DFT results

We ran r2SCAN ΔSCF on an O atom (of a hydroxyl; neighbours Ga at 1.88 Å (which has 4 O), In at 2.15 Å (6 O); H at 0.988 Å; 0.99 Å from the defect) at interstitial H (charge +1; as a hydroxyl; nearest metals Ga at 2.4 Å, In at 2.5 Å, Ga at 2.5 Å, Ga at 2.8 Å and Ga at 3.0 Å) in In-Ga-Zn oxide (amorphous, 2:3:1 metal atomic ratio) (remark: a learned potential made the glass; includes a lasting rearrangement of the glass; without the cell's charged background, about 0.2 eV higher per unit of positive charge) and found that its core-level O 1s binding-energy shift (relative to its element's mean in the defect-free film) is 1.64 eV.

When an O atom (neighbours Ga at 1.84 Å (which has 4 O), Ga at 1.87 Å (4 O), Ga at 1.94 Å (4 O)) in amorphous Ga2O3 (defect-free, quenched sample 7) is calculated with HSE06 ΔSCF on r2SCAN geometries (remark: not checked against measurements; a learned potential made the glass), the core-level O 1s binding-energy shift (relative to its element's mean in the defect-free film) is 0.82 eV.

When an O atom (bonded to 3 Al at 1.80 to 2.01 Å; 5.1 Å from the defect's centre; 3.2 Å into the amorphous Al2O3 from the interface) at an O vacancy (charge +2; 1.2 Å into the amorphous Al2O3 from the interface) in a stack of amorphous Al<sub>2</sub>O<sub>3</sub> on an amorphous InGa<sub>3</sub>Zn<sub>2</sub>O<sub>8</sub> substrate is calculated with PBEsol ΔSCF on HSE06 geometries (remark: atoms' shifts narrowly missed their lab check; one small model of the interface; includes a wider rearrangement of the stack; atoms move off their sites), the core-level O 1s binding-energy shift (relative to the mean line inside the amorphous Al2O3 without the defect) is 0.40 eV, the initial-state part of the O 1s shift (relative to the mean line inside the amorphous Al2O3 without the defect) is 0.67 eV and the final-state (screening) part of the O 1s shift (relative to the mean line inside the amorphous Al2O3 without the defect) is -0.27 eV.

When an O atom (in C9H21O3Ti; bonded to C and Ti) of the adsorbed product of the step O-H* + Ti(OiPr)4 → O-Ti(OiPr)3* + iPrOH on chlorinated α-Al2O3(0001), with 5.1 terminal Cl and 5.1 bridging OH per nm² (coverage 0.73 per nm²) is calculated with r2SCAN ΔSCF on r2SCAN+rVV10 geometries (remark: not checked against measurements; the product may have lower forms), the core-level O 1s binding-energy shift (relative to O bonded to C and Ti in gaseous Ti(OiPr)4) is 2.18 eV, the initial-state part of the O 1s shift (relative to O bonded to C and Ti in gaseous Ti(OiPr)4) is 3.53 eV and the final-state (screening) part of the O 1s shift (relative to O bonded to C and Ti in gaseous Ti(OiPr)4) is -1.35 eV.